{"formula": "SrCaScReO6", "sg": "F-43m", "xc": "DFT-PBEsol", "E_f [eV/atom]": -2.72}
{"formula": "GeSc2SeTe3", "sg": "Imm2", "xc": "DFT (LDA)", "E_f [eV/atom]": -0.91}
{"formula": "Pb2SrTi3O9", "sg": "Amm2", "xc": "DFT-PBEsol", "E_f [eV/atom]": -2.70}
{"formula": "BaSrHf2O6", "sg": "Fm-3m", "xc": "DFT-PBEsol", "remark": "doubtful", "E_f [eV/atom]": -3.46}
{"formula": "TiNb2N3", "sg": "I4/mmm", "xc": "DFT (LDA)", "remark": "doubtful: it includes the strain energy of another functional's geometry", "E_f [eV/atom]": -1.66}
{"formula": "TaWC2", "sg": "Pmm2", "xc": "AM05", "remark": "doubtful: it includes the strain energy of another functional's geometry", "E_f [eV/atom]": -0.21}
{"formula": "PtSnTa2Se8", "sg": "P3m1", "xc": "PET-OMat-S (machine-learned potential)", "remark": "doubtful: it includes the strain energy of another functional's geometry", "E_f [eV/atom]": -0.53}
{"formula": "La3Si2N3O4", "sg": "Immm", "xc": "DFT-PBE", "E_f [eV/atom]": -2.17}
{"formula": "MgCdZn2O4", "sg": "Amm2", "xc": "PBEsol+D3", "E_f [eV/atom]": -1.77}
{"formula": "Al2AsSb", "sg": "R3m", "xc": "PET-OMat-S (machine-learned potential)", "E_f [eV/atom]": -0.28}
{"formula": "BiMnF6", "sg": "Cmme", "xc": "PBE+U", "E_f [eV/atom]": -2.64}
{"formula": "CoCu3", "sg": "Cmme", "xc": "vdW-DF", "E_f [eV/atom]": 0.06}